Crystal & Space group & Case & Method & Remark & Result \\
\hline
ferroelectric orthorhombic hafnium dioxide & - & complex of scandium replacing hafnium and the hydrogen interstitial, charge -1, spin 1/2, about C1 symmetry, nucleus: Sc with 7 O at 2.11 to 2.31 Å and 1 H at 2.39 Å, part of the defect, 2.39 Å from the atom with the most spin & PBEsol on HSE06 geometries & not checked against measurements; this charge is never the stable one; the electron may be partly the host's own & C_Q(⁴⁵Sc) -10.1 MHz \\
Co_4 on the (101) surface of α-cristobalite SiO₂ bearing 4.9 Cl atoms per nm² & - & lowest-lying isomer found, unreacted with the support & r2SCAN+rVV10 & this method missed its lab check; may include a change of the surface itself; a lower flat form between the capping groups may have been missed; a much lower form may have been missed; rests on an intact structure that is metastable against reacting with the surface; the flat form may be barely stable, or a saddle; the reference is hcp Co, though this method puts fcc lower & energy per atom above the bulk-metal reference 2.82 eV \\
bare α-Al2O3(0001) & - & C atom (bonded to 2 H and O, and to O of the surface) of intact adsorbed HCHO, coverage 0.73 per nm² & HSE06 ΔSCF on r2SCAN+rVV10 geometries & - & E_B(C 1s) (adsorbate-free surface E_vac = 0, calibrated to one experimental line) 292.39 eV \\
4H-silicon carbide & P6₃mc, hexagonal & complex of beryllium replacing silicon and magnesium replacing silicon, 4H polytype, charge -1, spin 1/2, on the hexagonal site of Si and the hexagonal site of Si, about C1 symmetry, nucleus: C with 1 Be at 1.78 Å, 2 Si at 1.86 Å and 1 Mg at 2.19 Å, 3.6 Å from the atom with the most spin & HSE06 & may be spin-contaminated & ¹³C isotropic hyperfine parameter a_iso 9.16 MHz; anisotropic ¹³C HFC A_aniso (A∥ = A_iso + 2A_aniso) 26.0 MHz; local spin population from Voronoi analysis 0.271 electrons; l = 0 projected spin population in the atom's PAW sphere 0.006 electrons; net p-electron spin within the atom's projector augmented-wave sphere 0.141 electrons \\